DFT results

Calculations on orthorhombic GaNdBaO4 in #19 with r2SCAN yield a bulk over shear modulus of 2.00, a longitudinal sound speed of 5.25 km/s, a transverse sound speed of 2.88 km/s, a mean sound speed of 3.21 km/s, a Debye temperature of 389 K and a minimum lattice thermal conductivity of 1.0 W/(m K).
With r²SCAN+rVV10, we obtain for Zr2BrCl5 in Amm2 an electron effective mass of 2.70 m_e.
With r2SCAN, we obtain for monoclinic Ag5Cu in #8 a mean interband ε2 from 800 to 2500 nm of 3.5.
With r2SCAN, we obtain for CaNi4Ga in Cmmm a shear modulus of 66.2 GPa, a Young's modulus of 171 GPa, a Poisson ratio of 0.29, a density of 6.87 g/cm³, a hydrostatic bulk modulus of 134 GPa and a universal anisotropy index of 0.24.
With r²SCAN + spin-orbit coupling, we obtain for rhombohedral TaCuF6 in #148 a valence spin splitting of 0.00 meV, a valence spin splitting coefficient α of 0.00 eV Å, a conduction spin splitting of 0.00 meV and a conduction spin splitting coefficient α of 0.00 eV Å.
Calculations on monoclinic Pt7Pd3 in #12 with HSE06 yield a calculated band gap of 0.00 eV.
With r2SCAN, we obtain for cubic TiMn2Ge in #225 a volume of 14.0 Å³/atom.
With r2SCAN, we obtain for tetragonal Rh5Zr2MgB2 in #127 an absorption of a small sphere in water (400 to 700 nm) of 13 μm²/μm³ and an absorption of a small sphere in water (700 to 1350 nm) of 4.2 μm²/μm³.